According to r2SCAN+rVV10 on rev-vdW-DF2 geometries, an ordered monolayer of the thiol C2H6S (R-SH → RS* + ½ H2, R = ethyl) on bare Ir(111) surface (Γ = 3.93 molecules nm⁻², 1/cell) (remark: not checked against measurements) has a work function of the uncoated surface of 5.62 eV.

According to r2SCAN + transition-state theory, H_i defect in amorphous Ga-Zn oxide, cation ratio Ga:Zn = 5:1 (simulation cell of 174 atoms, sample ID 4) (remark: a learned potential made the glass; the activation energy is too high, to judge by measurements) has a log10 of the diffusivity's Arrhenius prefactor in cm²/s (charge +1, 100 to 400 °C) of -1.0.

At the r2SCAN+rVV10//rev-vdW-DF2 level, H2* → 2 H* on Al/Ni-terminated NiAl(110) with 4.3 N(CH3)2 per nm² preadsorbed (supercell area of 0.94 nm²) (remark: not checked against measurements) shows a reaction energy (each species adsorbed separately) of -1.06 eV.

According to r2SCAN+rVV10 on rescaled rev-vdW-DF2 geometries, subsurface interstitial B under the Cu(100) surface (1.7 B atoms/nm², most stable site up to 2.15 Å deep) (remark: the same calculation in rev-vdW-DF2 missed its lab check on pure metals; a host atom moved far off its site; metastable, as a structure with a displaced host atom lies lower) has an absorption energy (B taken from gaseous BH3 minus 3/2 H2, negative if exothermic) of 0.33 eV and an energy relative to B on the surface of 0.49 eV.

According to TASK on r2SCAN geometries, cubic ZnS (F-43m) doped with Al on 6.25% of the Zn sites (1.6×10²¹ cm⁻³) (periodically repeated neutral dopants, lattice constants fixed at the undoped r2SCAN values, no SOC) (remark: not checked against measurements) has a band velocity relative to the undoped band's (corrected for the array's band folding, at the Fermi surface) of 0.99, a spectral weight kept by the unfolded band (at the Fermi surface) of 93 %, a share of the band on Al (at the Fermi surface) of 3.2 % and a share of the band on the replaced atom before doping (at the Fermi surface) of 3.0 %.

At the ωB97X-D3(BJ) level, gaseous SeH(NEt2) (name: (diethylamido)hydridoselenium) shows a Hirshfeld charge on the Se atom of 0.05 e, a Hirshfeld charge on the lone H on the central Se of 0.02 e and a Hirshfeld charge on the diethylamido ligand of -0.07 e.

At the LDA level, La-doped polar orthorhombic (Pca2_1) Hf0.5Zr0.5O2 with La on 6.25% of cation sites, compensating vacancies on 1.56% and uncompensated vacancies on 1.56% of the O sites (fully relaxed, single Hf15Zr15La2O62 SQS) (remark: not checked against measurements) shows a calculated band gap (counting any defect levels) of 0.20 eV.

At the HSE06 on r2SCAN geometries level, an In atom (bonded to 5 O; 3.49 Å from the defect) at an O vacancy with one H 3.5 Å away (charge -1; as H on metal; the missing O was bonded to 1 In and 3 Zn; the metals nearest to the vacant site are Zn at 1.5 Å, Zn at 2.0 Å, Zn at 2.1 Å, In at 2.1 Å and In at 3.5 Å) in amorphous In-Zn oxide (In:Zn = 1:3) (remark: such values missed their lab check, which had only other elements; a learned potential made the glass; it may ionize in a larger cell; metals trap two of the electrons, and in HSE06 such forms are almost never as stable as charge +1) shows a quadrupole coupling C_Q of ¹¹⁵In of -171 MHz.

At the ωB97X-D3(BJ) level, gaseous Al(dmpd)Cl2 (dmpd: 2,4-dimethylpentadienyl) shows a dipole moment of 5.50 D.

According to r2SCAN on r2SCAN+rVV10 geometries, a Cl atom (bonded to Zr; accepting an H bond from O; one of 4 alike) of intact adsorbed ZrCl4 on hydroxylated MgO(111), with 13.1 bridging OH per nm² (coverage 1.09 per nm²) has a Bader charge of Cl (ground state) of -0.67 e, a Bader charge of Cl (with the core hole, counting its charge) of 0.05 e, an adsorbate's gain of Bader electrons with the core hole (which overstates the charge transfer) of 0.18 and a range of the initial-state Cl 2p3/2 shifts over the like atoms (highest less lowest) of 0.07 eV.

At the r2SCAN-D4//ωB97X-D3(BJ) level, the gas-phase protonolysis VOCl3 + HN(CH3)2 → VO(N(CH3)2)Cl2 + HCl (remark: the same calculation in ωB97M-V missed its lab check on transition metals' reaction enthalpies) shows a reaction enthalpy at 298 K of -17.5 kJ/mol.

According to r2SCAN+rVV10, the reaction O-H* + O-MoCl4* → (O)2MoCl3* + HCl (later ligand exchange; following O-H* + MoCl5 → O-MoCl4* + HCl; the grafted Mo is bonded to one O of the surface) on α-phase Al2O3(0001) surface after hydroxylation, with an areal density of bridging OH of 15.3 nm⁻² (1.37 nm² supercell) (remark: not checked against measurements) has a reaction energy (to the separated products, at the best site found) of 0.37 eV.

At the ωB97M-V//ωB97X-D3(BJ) level, gaseous TeMe(NiPr2) (name: (diisopropylamido)(methyl)tellurium) shows a Te 5p share of the extra electron's orbital in the fragmented anion of 95 % and a root-mean-square radius of the extra electron's orbital in the fragmented anion of 1.8 Å.

According to B3LYP-D4/C-PCM, aqueous Si-N scission with HF as the etching species (SiF3-N(CH3)2 cluster for SiCN) (explicit solvation by 3 further H2O, 1 mol dm⁻³ etchant, by an associative mechanism) (remark: this method missed its lab check; rough, as its top isn't a saddle; ωB97M-V's Si-N barriers are far below those from measured etch rates) has a Gibbs energy rise at 25 °C (between the two points that set ωB97M-V's barrier) of 63.2 kJ/mol.

At the r2SCAN-D4//ωB97X-D3(BJ) level, gaseous Rh(NH3) (name: amminerhodium) (remark: not checked against measurements) shows an adiabatic electron affinity (the anion is in loosely held pieces) of 0.48 eV and an anion vertical detachment energy (the anion is in loosely held pieces) of 1.16 eV.

At the DLPNO-CCSD(T)/CBS//B3LYP-D4 plus ωB97M-V/SMD solvation level, the breaking of the Si-N bond by OH⁻(aq) in SiN_x modeled as the cluster SiF3-N(SiH3)2 (no extra explicit H2O, [etchant] = 1 M, associative mechanism) (remark: this method missed its lab check; no saddle was found, so a constrained structure stands in for it; with so few waters the separated reactants lie too high, so the etchant seems too reactive) shows a Gibbs energy of the first transition state relative to the separated reactants (Si-O forms, 25 °C) of 27.4 kJ/mol.

At the binary-encounter-Bethe (BEB) theory on G0W0 levels//ωB97X-D3(BJ) level, gaseous GeMe3(NCO) (name: (isocyanato)trimethylgermane) (remark: not checked against measurements) shows an electron-impact ionization rate coefficient (Maxwellian electrons, kT = 2 eV) of 2.7e-16 m³/s, an electron-impact ionization rate coefficient (Maxwellian electrons, kT = 3 eV) of 2.6e-15 m³/s, an electron-impact ionization rate coefficient (Maxwellian electrons, kT = 5 eV) of 2e-14 m³/s and an electron-impact ionization rate coefficient (Maxwellian electrons, kT = 10 eV) of 1.1e-13 m³/s.

According to PBE0-D3(BJ)//ωB97X-D3(BJ), the gas-phase abstraction pathway from WOF4 + GeH3 to WOF3 + GeH3F (remark: the same calculation in ωB97M-V missed its lab check on activation energies; the saddle lies below the separated products; strong spin-orbit coupling is left out) has an activation enthalpy at 298 K (from separated reactants, doublet path) of 7.0 kJ/mol.

According to r2SCAN+rVV10//rev-vdW-DF2, the reaction Ru(hfac)2(CO)2* → Ru(CF3C(O)CC(CF3)O)(hfac)(CO)2* + H* on Ru(0001) precovered with 23.9 B per nm² (1.59 nm² cell, hfac: hexafluoroacetylacetonate) (remark: the same calculation in rev-vdW-DF2 missed its lab check on clean surfaces' barriers; the barrier may be too high, as the path starts above the reactants' lowest state; the search may have missed a lower arrangement of the layer; the clean surface was searched harder than the layer) has an energy of the transition state less that on the clean surface, both relative to the gas of 3.20 eV.

According to RPBE//r2SCAN+rVV10, the reaction YCl3(py)* + pyridine(g) → YCl3(py)2* (py = pyridine) at a top Y atom (originally bonded to 5 O) on bare bixbyite Y2O3(111) (1.94 nm² cell) (remark: not checked against measurements; a state may be metastable) has a reaction energy of the ligand's uptake of 0.37 eV.

According to r2SCAN + defect scattering theory, the O_i–V_Ni pair in Al3Ni (Pnma, orthorhombic) (remark: not checked against measurements) has a residual resistivity in the dilute limit (averaged over directions) of 38.8 μΩ cm per at.%, a residual resistivity in the dilute limit (along a) of 43.2 μΩ cm per at.%, a residual resistivity in the dilute limit (along b) of 30.4 μΩ cm per at.% and a residual resistivity in the dilute limit (along c) of 42.8 μΩ cm per at.%.

According to HISS, interstitial H near the interface of HfO2 on Si(001) (0.5 Å into the Si from interface 2, the lower (001) face of Si against HfO2, bonded to 1 O at charge +1, bonded to 2 Hf at charge -1) (remark: one site in one model; its depth differs with its charge; the same calculation in HSE06 missed its lab check) has an effective correlation energy U (charge 0) of -3.19 eV.

At the HSE06 ΔSCF on r2SCAN+rVV10 geometries level, a C atom (bonded to H and 2 C; one of 3 alike) of intact adsorbed pyridine on amorphous SiO2 with 4.1 F per nm² (coverage 0.69 per nm²) (remark: not checked against measurements; one small patch, and a learned potential made the glass; the surface is metastable, as it has a lower form) shows a core-level C 1s binding-energy shift (relative to C bonded to H and 2 C in gaseous pyridine, a mean over 3 such atoms) of 0.84 eV.

According to r²SCAN, vacancy-trapped boron in tungsten (Pm-3n, cubic) (lowest-energy W site) (remark: not checked against measurements) has a log10 of the vacancies per host atom needed to trap half of the B (100 °C) of -43.3, a log10 of the vacancies per host atom needed to trap half of the B (400 °C) of -24.0 and a log10 of the vacancies per host atom needed to trap half of the B (800 °C) of -15.1.

According to transition-state theory on rev-vdW-DF2 with r2SCAN+rVV10's prefactor, a single Fe adatom on bare CoSi2(111), ending in a Si-Co-Si trilayer (remark: the same calculation in r2SCAN+rVV10 missed its lab check on barriers) has a rate per path of hopping in the easiest direction (25 °C) of 5.5e-17 s⁻¹, a rate per path of hopping in the easiest direction (100 °C) of 4.1e-11 s⁻¹, a rate per path of hopping in the easiest direction (250 °C) of 0.00020 s⁻¹ and a rate per path of hopping in the easiest direction (400 °C) of 1.0 s⁻¹.

According to optB88-vdW on rev-vdW-DF2 geometries, an ordered monolayer of the phosphonic acid C18H39O3P (R-PO(OH)2 → RPO3H* + H*, R = octadecyl, H* on a surface anion) on clean (110) facet of RuO2 (remark: this kind of calculation missed its lab check; r2SCAN+rVV10's magnetism here may be an artefact; at one density or more, not every molecule is bonded to the surface; at one density or more, protons moved, so the layer isn't quite the equation's product; at one density or more, without spin, though the layer may be magnetic; at one density or more, a proton has passed between the heads, so the equation gives their average form) has a packing density with the lowest energy per molecule (out of 2.55, 3.4 and 5.1) of 2.55 molecules/nm².

At the B3LYP-D4/C-PCM level, the first transition state in the aqueous cleavage of the Ti-N bond of Ti(OOH)(OH)2-NHTi(OH)3 (a cluster model of titanium nitride in peroxide) by HF with H3O⁺ (3 further explicit waters, etchant at 1 mol/L, its parts already together, a path on which the metal first binds the new group; at this point: Ti-F forms) shows a Ti-N distance (bond to the leaving group) of 2.033 Å, a magnitude of the imaginary frequency of 80 cm-1, a Ti-F distance (forming bond) of 3.027 Å and an angle between the forming bond and the bond to the leaving group of 76 degrees.

According to PBEsol ΔSCF on HSE06 geometries, a Ga atom (bonded to 5 O at 1.88 to 2.02 Å; bonded to the added O; 0.3 Å into the amorphous InGaZn4O7 from the interface) at interstitial O (charge -2; 0.6 Å into the amorphous Al2O3 from the interface) in a stack of Al2O3 on InGaZn4O7 (both amorphous) (remark: atoms' shifts narrowly missed their lab check; one small model of the interface; includes a wider rearrangement of the stack) has a core-level Ga 2p binding-energy shift (relative to the mean line inside the amorphous InGaZn4O7 without the defect) of -0.61 eV, an initial-state part of the Ga 2p shift (relative to the mean line inside the amorphous InGaZn4O7 without the defect) of -0.82 eV and a final-state (screening) part of the Ga 2p shift (relative to the mean line inside the amorphous InGaZn4O7 without the defect) of 0.21 eV.

According to RPBE, O diffusion along the coincidence-site-lattice interface between Rh(111) and β-Si3N4(0001) (25:3 surface unit cells, twist angle 30°, in-plane strain in Si3N4 of 2% and 2%) (remark: the same calculation in r2SCAN missed its lab check; an idealized interface; metastable, as the host can rebuild around the defect) has an activation energy including any defect formation (along [-101]) of 1.85 eV, an activation energy including any defect formation (along [1-21]) of 1.85 eV, an activation energy in the easiest direction minus the bulk's of 0.52 eV and an activation energy in the easiest direction minus the bulk's, plus the segregation energy of -2.11 eV.

According to PBEsol, an uncharged 180° domain wall in the SnS-prototype GeSe monolayer (at +2% strain along the armchair axis with the other axis held, started on a row with an upper metal, two walls per 10 cells) (remark: not checked against measurements; the wall may be at a saddle, and functionals differ widely) has a wall energy (negative if stripes are preferred) of 46.86 meV/Å, a wall width (from the steepest gradient between rows) of 8.8 Å and a peak polar displacement between the walls as a share of the uniform layer's of 0.95.

According to r²SCAN, the Cr_Ga defect in CuAu-type In0.5Ga0.5As (ordered phase of the alloy, minimum-energy defect configuration at each q) (remark: not checked against measurements) has a relaxation volume (charge 0) of -0.4 Å³, a slope of the formation energy with tensile biaxial strain in the (001) plane (charge 0) of -43 meV/%, a slope of the formation energy with tensile strain under uniaxial stress along [100] of the tetragonal cell (charge 0, minimum over orientations) of -52 meV/% and a slope of the formation energy with tensile strain under uniaxial stress along [100] of the tetragonal cell (charge 0, maximum over orientations) of 10 meV/%.

According to r2SCAN-D4//ωB97X-D3(BJ), the gas-phase ligand exchange Ir(hfac)(CO)2 + Zn(C2H5)2 → Ir(C2H5)(CO)2 + Zn(C2H5)(hfac) (hfac: hexafluoroacetylacetonate) (remark: not checked against measurements) has a reaction enthalpy at 298 K of 12.8 kJ/mol.